First-principles data

compound	space group	case	functional	result
Ni2SiP	Pmn21, no. 31	wavelength: 633, thickness: 10	PBEsol	lowest plasma energy E_p over electric-field directions 4.23 eV; ω_p,mid/ω_p,max (principal values) 0.94; power reflection coefficient at 633 nm 49 %; plasmonic quality factor −ε_1/ε_2 at 633 nm 0.00; CIE L* 75; colour coordinate a* -2
Tl2Ba2CuO6	I4/mmm, no. 139	wavelength: 633, thickness: 200	PBEsol	lowest plasma energy E_p over electric-field directions 0.34 eV; width of the transparency window above the lowest plasmon 0.56 eV; power reflection coefficient at 633 nm 20 %; plasmonic quality factor −ε_1/ε_2 at 633 nm 0.00; CIE L* 52; colour coordinate a* 3
ZrBrCl2	Cmcm, no. 63	-	r2SCAN	lowest plasma energy E_p over electric-field directions 0.16 eV; solar-weighted absorptance of a planar surface 71 %; plasmonic quality factor −ε_1/ε_2 at 633 nm 0.00; power reflection coefficient at 633 nm 34 %; light transmittance τ_v of a layer of thickness 10 nm under daylight illumination 98 %
Ca2Tl8N	P-3m1, no. 164	wavelength: 633, thickness: 10	r2SCAN+rVV10	lowest plasma energy E_p over electric-field directions 1.40 eV; power reflection coefficient at 633 nm 75 %; plasmonic quality factor −ε_1/ε_2 at 633 nm 0.99; CIE L* 88; colour coordinate a* 2; yellowness (b*) -3
SrTl	Pm-3m, no. 221	-	r2SCAN	lowest plasma energy E_p over electric-field directions 5.77 eV; solar-weighted absorptance of a planar surface 29 %; plasmonic quality factor −ε_1/ε_2 at 633 nm 1.58; power reflection coefficient at 633 nm 73 %; T_vis (10 nm film) 49 %
SrBiI	P4/nmm, no. 129	-	r2SCAN	lowest plasma energy E_p over electric-field directions 0.37 eV; solar-weighted absorptance of a planar surface 42 %; plasmonic quality factor −ε_1/ε_2 at 633 nm 0.49; power reflection coefficient at 633 nm 68 %; light transmittance τ_v of a layer of thickness 10 nm under daylight illumination 86 %
Lu2Rh3Pt	R-3m	wavelength: 633, thickness: 10	PBEsol	lowest plasma energy E_p over electric-field directions 3.78 eV; power reflection coefficient at 633 nm 62 %; plasmonic quality factor −ε_1/ε_2 at 633 nm 0.15; CIE L* 83; colour coordinate a* 0.00; yellowness (b*) 2
LiMg2In3	Pmma, no. 51	wavelength: 250, thickness: 10	PBEsol	lowest plasma energy E_p over electric-field directions 6.39 eV; ω_p,mid/ω_p,max (principal values) 0.86; power reflection coefficient at 250 nm 83 %; plasmonic quality factor −ε_1/ε_2 at 250 nm 3.84; CIE L* 92; colour coordinate a* 0.00
HfSbTe	Immm, no. 71	wavelength: 633, thickness: 10	r2SCAN+D4	lowest plasma energy E_p over electric-field directions 0.92 eV; power reflection coefficient at 633 nm 47 %; plasmonic quality factor −ε_1/ε_2 at 633 nm 0.00; CIE L* 73; colour coordinate a* 1; yellowness (b*) 4
YTe5	P4/nmm, no. 129	wavelength: 633, thickness: 10	PBE	lowest plasma energy E_p over electric-field directions 0.17 eV; power reflection coefficient at 633 nm 70 %; plasmonic quality factor −ε_1/ε_2 at 633 nm 1.75; CIE L* 83; colour coordinate a* 3; yellowness (b*) 10
skutterudite NiP3	-	wavelength: 633, thickness: 10	r2SCAN	lowest plasma energy E_p over electric-field directions 2.66 eV; ω_p,mid/ω_p,max (principal values) 1; hyperbolic bandwidth 0.00 eV; absolute reflectance anisotropy between polarizations at 633 nm 0 points
Ac2SnTe4Se3	P21/m, no. 11	wavelength: 633, thickness: 10	r2SCAN+rVV10	lowest plasma energy E_p over electric-field directions 0.05 eV; ω_p,mid/ω_p,max (principal values) 0.99; power reflection coefficient at 633 nm 45 %; plasmonic quality factor −ε_1/ε_2 at 633 nm 0.00; CIE L* 67; colour coordinate a* 5
MgCdAs	F-43m, no. 216	wavelength: 800, thickness: 10	PBEsol	lowest plasma energy E_p over electric-field directions 5.85 eV; power reflection coefficient at 800 nm 33 %; plasmonic quality factor −ε_1/ε_2 at 800 nm 0.00; CIE L* 67; colour coordinate a* 15; yellowness (b*) -14
Lu2Hf2TaAg3	P4/mmm	wavelength: 633, thickness: 10	r2SCAN	lowest plasma energy E_p over electric-field directions 3.06 eV; power reflection coefficient at 633 nm 56 %; plasmonic quality factor −ε_1/ε_2 at 633 nm 0.46; CIE L* 76; colour coordinate a* 0.00; yellowness (b*) 11
ScSn5	Cmcm, no. 63	wavelength: 633, thickness: 10	PBEsol	lowest plasma energy E_p over electric-field directions 4.25 eV; ω_p,mid/ω_p,max (principal values) 0.95; power reflection coefficient at 633 nm 78 %; plasmonic quality factor −ε_1/ε_2 at 633 nm 1.06; CIE L* 90; colour coordinate a* 1
YCI	C2/m	-	r2SCAN+rVV10	lowest plasma energy E_p over electric-field directions 0.58 eV; solar-weighted absorptance of a planar surface 61 %; plasmonic quality factor −ε_1/ε_2 at 633 nm 0.00; power reflection coefficient at 633 nm 33 %; absolute reflectance anisotropy between polarizations at 633 nm 62 points; light transmittance τ_v of a layer of thickness 10 nm under daylight illumination 87 %
Pt2SbTe	P-6m2, no. 187	-	r2SCAN+rVV10	lowest plasma energy E_p over electric-field directions 6.12 eV
KNi2In9	P6/mmm	wavelength: 633, thickness: 10	PBEsol	lowest plasma energy E_p over electric-field directions 3.56 eV; ω_p,mid/ω_p,max (principal values) 0.75; power reflection coefficient at 633 nm 70 %; plasmonic quality factor −ε_1/ε_2 at 633 nm 0.63; CIE L* 86; colour coordinate a* 1
KTaNbO5	Amm2, no. 38	-	r2SCAN+rVV10	lowest plasma energy E_p over electric-field directions 3.09 eV; solar-weighted absorptance of a planar surface 58 %; plasmonic quality factor −ε_1/ε_2 at 633 nm 0.00; power reflection coefficient at 633 nm 31 %
Li2SrBi2	P4/nmm	-	r2SCAN+rVV10	lowest plasma energy E_p over electric-field directions 0.79 eV; solar-weighted absorptance of a planar surface 46 %
MgNiB	Pnma, no. 62	wavelength: 250, thickness: 10	PBEsol	lowest plasma energy E_p over electric-field directions 2.88 eV; ω_p,mid/ω_p,max (principal values) 0.74; power reflection coefficient at 250 nm 51 %; plasmonic quality factor −ε_1/ε_2 at 250 nm 0.62; CIE L* 80; colour coordinate a* -1
BaMg2Pt2	I4/mmm	wavelength: 633, thickness: 10	PBE	lowest plasma energy E_p over electric-field directions 3.70 eV; power reflection coefficient at 633 nm 50 %; plasmonic quality factor −ε_1/ε_2 at 633 nm 0.02; CIE L* 76; colour coordinate a* -1; yellowness (b*) 2
Y2In	P63/mmc, no. 194	wavelength: 633, thickness: 10	r2SCAN	lowest plasma energy E_p over electric-field directions 2.34 eV; power reflection coefficient at 633 nm 49 %; plasmonic quality factor −ε_1/ε_2 at 633 nm 0.00; CIE L* 73; colour coordinate a* 3; yellowness (b*) 4
1H-CaAlSi	P-6m2, no. 187	-	r2SCAN	lowest plasma energy E_p over electric-field directions 3.56 eV; solar-weighted absorptance of a planar surface 55 %; plasmonic quality factor −ε_1/ε_2 at 350 nm 0.00; power reflection coefficient at 350 nm 50 %; light transmittance τ_v of a layer of thickness 10 nm under daylight illumination 43 %; absolute reflectance anisotropy between polarizations at 350 nm 23 points
NbNi2Ir	Pmmn, no. 59	wavelength: 633, thickness: 10	r2SCAN	lowest plasma energy E_p over electric-field directions 2.43 eV; power reflection coefficient at 633 nm 59 %; plasmonic quality factor −ε_1/ε_2 at 633 nm 0.00; CIE L* 82; colour coordinate a* 1; yellowness (b*) -3
KNaCu5P3	R3m, no. 160	-	r2SCAN+rVV10	lowest plasma energy E_p over electric-field directions 0.14 eV; solar-weighted absorptance of a planar surface 55 %; plasmonic quality factor −ε_1/ε_2 at 633 nm 0.00; power reflection coefficient at 633 nm 30 %
Lu2GeC	P63/mmc	wavelength: 450, thickness: 10	r2SCAN+rVV10	lowest plasma energy E_p over electric-field directions 1.05 eV; power reflection coefficient at 450 nm 51 %; plasmonic quality factor −ε_1/ε_2 at 450 nm 0.03; CIE L* 77; colour coordinate a* -1; yellowness (b*) 0.00
Li2PtCd2	R-3m, no. 166	wavelength: 633, thickness: 10	r2SCAN	lowest plasma energy E_p over electric-field directions 5.57 eV; power reflection coefficient at 633 nm 79 %; plasmonic quality factor −ε_1/ε_2 at 633 nm 1.70; CIE L* 90; colour coordinate a* -1; yellowness (b*) 13
ThAl2C2	P-3m1, no. 164	wavelength: 633, thickness: 10	r2SCAN	lowest plasma energy E_p over electric-field directions 1.80 eV; width of the transparency window above the lowest plasmon 0.00 eV; power reflection coefficient at 633 nm 31 %; plasmonic quality factor −ε_1/ε_2 at 633 nm 0.00; CIE L* 69; colour coordinate a* -5
CaHf2S4	P2/m	wavelength: 633, thickness: 10	PBEsol	lowest plasma energy E_p over electric-field directions 2.02 eV; width of the transparency window above the lowest plasmon 0.10 eV; power reflection coefficient at 633 nm 14 %; plasmonic quality factor −ε_1/ε_2 at 633 nm 0.00; CIE L* 53; colour coordinate a* -2
Ca3Pd	Cmcm	wavelength: 633, thickness: 10	PBEsol	lowest plasma energy E_p over electric-field directions 2.11 eV; power reflection coefficient at 633 nm 68 %; plasmonic quality factor −ε_1/ε_2 at 633 nm 1.15; CIE L* 84; colour coordinate a* -4; yellowness (b*) 17
WOF2	C2/m, no. 12	-	r2SCAN+rVV10	lowest plasma energy E_p over electric-field directions 0.27 eV; solar-weighted absorptance of a planar surface 56 %; plasmonic quality factor −ε_1/ε_2 at 633 nm 0.00; power reflection coefficient at 633 nm 46 %; light transmittance τ_v of a layer of thickness 10 nm under daylight illumination 69 %; absolute reflectance anisotropy between polarizations at 633 nm 89 points